the gas-phase ion-pair formation e⁻ + CoHF2 → CoHF⁺ + F⁻ + e⁻ by ωB97M-V//ωB97X-D3(BJ) (remark: not checked against measurements; spin-contaminated) => thermochemical reaction threshold ΔE(0 K) 10.74 eV
SiF4 on hydroxylated bixbyite Y2O3(111) with 3.1 bridging OH per nm², intact molecule, surface coverage 0.52 nm^-2 by HSE06-D3//r²SCAN+rVV10 (remark: not checked against measurements) => E_slab+ads − E_slab − E_ads,free -2.57 eV
the aqueous cleavage of the Ge-O bond of GeH(GeH3)2-OH (a cluster model of germanium) by H3PO4, 3 further explicit waters, etchant at 1 mol/L, associative path by LC-ωPBE-D3(BJ)/SMD//B3LYP-D4 (remark: this method missed its lab check; rough, as its top isn't a saddle) => Gibbs free energy barrier at 25 °C (largest rise from the reactants or any preceding minimum) 44.8 kJ mol⁻¹, log10 of the per-bond transition state theory rate in s⁻¹ at 25 °C in 1 M etchant 4.9
amorphous phase of Ta2O5, reaction Ta-O + H2O → Ta-OH + H-O of one molecule with one Ta-O bond, for one 2.06 Å Ta–O bond chosen for its low-energy transition state, attacked Ta coordinated by 5 O, leaving O by 2 Ta, Ta–O–Ta angle 139° by transition-state theory on r²SCAN+rVV10 (remark: not checked against measurements; a learned potential made the glass; other bonds change too; the search is unsure in glasses with a metal; includes the molecule's move from another atom, where it may react more easily; the attacked bond doesn't fully break; no tunnelling or back reaction) => log10 of the rate constant in s⁻¹ from the pre-reaction complex at 400 °C 10.8, log10 of the rate constant in s⁻¹ from the pre-reaction complex at 900 °C 11.6
InP in F-43m, in tension along [110], other stresses relaxed by DFT-r2SCAN => transverse strain along [001] at 1% tensile strain -0.6 %, transverse strain along [001] at 2.5% tensile strain -1.4 %, transverse strain along [001] at 5% tensile strain -2.8 %, transverse strain along [001] at 7.5% tensile strain -4.4 %, transverse strain along [001] at 10% tensile strain -5.9 %, transverse strain along [001] at 12.5% tensile strain -7.6 %
amorphous SiO2 with 4.1 OH per nm², tricarbonyl(trimethylenemethane)ruthenium adsorbed on a full inhibitor layer of HCOOH (bound by HCOOH + OH* → CHO2* + H2O; 4.1 per nm²), 1.45 nm² cell, gas at 10 Pa by transition-state theory on optB88-vdW//r²SCAN+rVV10 (remark: not checked against measurements; one patch of a glass that a learned potential made; the slab has a lower form; with estimated vibrations) => log10 of the fractional coverage of physisorbed or chemisorbed intact molecules in equilibrium with the gas at 250 °C, not counting reactions -7.8
AlCl3 adsorbed on Mo(110) by r²SCAN+rVV10//rev-vdW-DF2 (remark: the same calculation in rev-vdW-DF2 missed its lab check; some starts fell apart, so it may be short-lived) => chemisorption or physisorption energy (negative if bound) -2.73 eV, formation energy referenced to solid Al and gas-phase HCl and H2 -5.86 eV
reaction in which OH⁻, accompanied by N(CH3)4⁺, splits the Si–N bond of the silicon nitride model fragment SiF3-N(SiH3)2 in an aqueous medium, 3 more waters included explicitly, 1 mol dm⁻³ etchant with its components already associated, proceeds associatively by ωB97M-V/SMD//B3LYP-D4 (remark: this method missed its lab check; the change with temperature is unreliable; ωB97M-V's Si-N barriers are far below those from measured etch rates) => Gibbs free energy barrier at 80 °C (largest rise from the reactants or any preceding minimum) 87.0 kJ mol⁻¹, log10 of the per-bond transition state theory rate in s⁻¹ at 80 °C with 1 M preformed etchant complex 0.0
unsupported (011) nanosheet comprising 8 cationic layers of orthorhombic Pca21-Hf0.5Zr0.5O2, polar axis c, Hf and Zr in alternate planes, with 1 × (O²⁻ added on the positive face and O²⁻ taken off on the negative face) per 37 Å² cell by r²SCAN+rVV10 (remark: not checked against measurements; it may have no barrier to the lower form; only metastable) => polar displacement at the film center normalized to the bulk value (along the bulk polar direction) 176 %, mid-film cation–anion polar displacement (in-plane magnitude) 0.327 angstrom, out-of-plane cation displacement relative to the anions at the slab centre (towards the positive face) 0.391 angstrom
slab model of the tetragonal ZrO2 (100) surface (P42/nmc, free-standing, 8 cation layers), planes indexed using lattice constants 3.6, 3.6, 5.2 Å, after adsorption of 1 NH3 on each face of the 37 Å² cell by r²SCAN+rVV10 (remark: not checked against measurements; it may have no barrier to the lower form; sensitive to the arrangement of H; only metastable) => cation interlayer distance d_1,2, counted from the higher-vacuum-level face 1.640 angstrom, cation interlayer distance d_2,3, counted from the higher-vacuum-level face 1.879 angstrom, cation interlayer distance d_3,4, counted from the higher-vacuum-level face 1.762 angstrom, cation interlayer distance d_4,5, counted from the higher-vacuum-level face 1.853 angstrom, cation interlayer distance d_5,6, counted from the higher-vacuum-level face 1.698 angstrom, cation interlayer distance d_6,7, counted from the higher-vacuum-level face 2.024 angstrom
NH2/NH-terminated amorphous Si3N4 (4.3 NH2/nm², 4.3 NH/nm²), reaction N-H* + Ru(EtCp)2 → N-Ru(EtCp)* + EtCpH (Ru(EtCp)2 = bis(ethylcyclopentadienyl)ruthenium) at a full inhibitor layer of butanoic acid (bound by nPrCOOH + NH2* → C4H7O2* + NH3; 4.3 per nm²), cell footprint 1.16 nm², gas pressure set to 10 Pa by transition-state theory on rev-vdW-DF2//r²SCAN+rVV10 (remark: not checked against measurements; from a constrained structure, not a true saddle; its edge-sharing tetrahedra may be unusually reactive; one patch of a glass that a learned potential made; the final products' energy is unknown; the slab has a lower form; with estimated vibrations) => common logarithm of the net per-site reaction rate in s⁻¹ at 150 °C, competition from other reactions ignored -67.3, common logarithm of the net per-site reaction rate in s⁻¹ at 250 °C, competition from other reactions ignored -54.7, common logarithm of the net per-site reaction rate in s⁻¹ at 350 °C, competition from other reactions ignored -46.2
a-InZnO (In:Zn = 1:3), Zn atom (bonded to 4 O at 1.96 to 2.03 Å), defect-free, melt-quenched sample 1 by DFT-r2SCAN (remark: such values missed their lab check; a learned potential made the glass) => ⁶⁷Zn quadrupolar coupling constant C_Q 37.3 MHz, η (EFG) 0.19